Simulation summary

1. MgO (Fm-3m), Cu on Mg's site, neutral, 1 unpaired electron: HSE06 (partly with r²SCAN force constants) + T-matrix (remark: not checked against measurements; leaves out scattering by the defect's spin or reorientation; from a small supercell, whose images affect the defect strongly) lowest resonant phonon-scattering frequency (sharp or broad, from the scattering phase shifts) 3.2 THz
2. wurtzite GaN, substitutional chromium on the gallium site (CrGa), neutral defect with 3 unpaired electrons: PBEsol (partly with r²SCAN force constants) + T-matrix (remark: not checked against measurements; leaves out scattering by the defect's spin or reorientation; from a small supercell, whose images affect the defect strongly; the force constants are rough; sensitive to a small gap between the defect's levels) lowest resonant phonon-scattering frequency (sharp or broad, from the scattering phase shifts) 3.1 THz
3. zinc-blende GaP (F-43m), zinc interstitial (Zn_{i}), in the q = +2 charge state: r²SCAN + T-matrix (remark: not checked against measurements; the defect's scattering is probably a little low; a charged defect's resonance can depend on the cell's size) lowest resonant phonon-scattering frequency (sharp or broad, from the scattering phase shifts) 4.0 THz
4. cubic diamond (C), bismuth at a substitutional site (BiC), zero net charge, N↑ − N↓ = 1: HSE06 (partly with r²SCAN force constants) + T-matrix (remark: not checked against measurements; leaves out scattering by the defect's spin or reorientation; from a small supercell, whose images affect the defect strongly) lowest resonant phonon-scattering frequency (sharp or broad, from the scattering phase shifts) 3.8 THz
5. 4H-SiC (P63mc), hydrogen interstitial (H_{i}), polytype 4H, total charge Q = -1: HSE06 (partly with r²SCAN force constants) + T-matrix (remark: not checked against measurements; the defect's scattering is probably a little low; a charged defect's resonance can depend on the cell's size) lowest resonant phonon-scattering frequency (sharp or broad, from the scattering phase shifts) 7.3 THz
6. zinc-blende GeSi, zinc interstitial (Zn_{i}), ordered model, charge q = 0: PBEsol (partly with r²SCAN force constants) + T-matrix (remark: not checked against measurements; from a small supercell, whose images affect the defect strongly; the real, disordered material conducts heat much less well) lowest resonant phonon-scattering frequency (sharp or broad, from the scattering phase shifts) 4.4 THz
7. cubic InP (F-43m), substitutional gallium on the indium site (GaIn), neutral charge state: r²SCAN + T-matrix (remark: not checked against measurements) lowest resonant phonon-scattering frequency (sharp or broad, from the scattering phase shifts) 2.9 THz
8. monoclinic Ga2O3, substitutional nickel on the gallium site (NiGa), Ga_oct site, q = -1, 2 unpaired electrons: PBEsol (partly with r²SCAN force constants) + T-matrix (remark: not checked against measurements; the defect's scattering is probably a little low; a charged defect's resonance can depend on the cell's size; leaves out scattering by the defect's spin or reorientation) lowest resonant phonon-scattering frequency (sharp or broad, from the scattering phase shifts) 4.9 THz
9. ZnInGaO4 (R3m), substitutional germanium on the zinc site (GeZn), ordered cell, defect charge +2: r²SCAN + T-matrix (remark: not checked against measurements; the defect's scattering is probably a little low; a charged defect's resonance can depend on the cell's size; the real, disordered material conducts heat much less well) lowest resonant phonon-scattering frequency (sharp or broad, from the scattering phase shifts) 4.1 THz